Simulation summary

According to r2SCAN+rVV10, K2SiS3 (C2/m) has an EFG Vzz (Si) of -3.59 ×10²¹ V/m² and a Si-site field-gradient asymmetry parameter of 0.72.
At the r2SCAN+rVV10 level, tetragonal FeSrP (No. 129) shows a maximum sphere-projected spin moment of 2.36 Bohr magnetons.